Simulation summary

Nb3Ca2SrO9 (P-3m1, no. 164) / r2SCAN / crystal density: 5.062 g/cm^3 / avg. NN distance rNN: 2.155 Å / a-axis lattice constant: 5.672 Å / c-axis lattice parameter: 6.953 Å / average distance from Sr to its 12 nearest neighbors: 2.849 Å / average distance from Ca to its 12 nearest neighbors: 2.832 Å
NaGaTe2 (I-42d) / PBEsol / crystal density: 4.373 g/cm^3 / avg. NN distance rNN: 2.736 Å / a-axis lattice constant: 7.173 Å / c-axis lattice parameter: 10.27 Å / average distance from Na to its 4 nearest neighbors: 3.103 Å
Cd3Zn3S2SeTe3 (Cm, no. 8) / HSE06 / crystal density: 5.304 g/cm^3 / avg. NN distance rNN: 2.526 Å / a-axis lattice constant: 14.21 Å / lattice constant b: 4.269 Å / c-axis lattice parameter: 12.07 Å / angle β between the conventional lattice vectors a and c: 115.1 °
GaAl3Se2S2Te2 (P1, no. 1) / r2SCAN / crystal density: 3.817 g/cm^3 / a-axis lattice constant: 7.209 Å / lattice constant b: 7.211 Å / c-axis lattice parameter: 7.220 Å / average distance from Ga to its 4 nearest neighbors: 2.429 Å / average distance from Al to its 4 nearest neighbors: 2.422 Å
GaAl3Pt4Mg2 (Pmm2, no. 25) / r2SCAN / crystal density: 9.794 g/cm^3 / avg. NN distance rNN: 2.580 Å / average distance from Ga to its 4 nearest neighbors: 2.560 Å / average distance from Al to its 4 nearest neighbors: 2.605 Å
Ba2H2Br3Cl (Pm, no. 6) / r2SCAN / crystal density: 4.077 g/cm^3 / avg. NN distance rNN: 2.537 Å / a-axis lattice constant: 5.370 Å / lattice constant b: 5.456 Å / c-axis lattice parameter: 7.672 Å / angle β between the conventional lattice vectors a and c: 90.71 °
TiHf2La4O12 (R-3, no. 148) / HSE06 / crystal density: 7.725 g/cm^3 / avg. NN distance rNN: 2.083 Å / a-axis lattice constant: 5.706 Å / c-axis lattice parameter: 26.36 Å / average distance from Ti to its 6 nearest neighbors: 1.974 Å / average distance from Hf to its 6 nearest neighbors: 2.079 Å
K4LiAg3Ti2S8 (P1) / r2SCAN / crystal density: 3.122 g/cm^3 / avg. NN distance rNN: 2.520 Å / a-axis lattice constant: 7.255 Å / lattice constant b: 8.148 Å / c-axis lattice parameter: 8.320 Å / average distance from Ag to its 3 nearest neighbors: 2.531 Å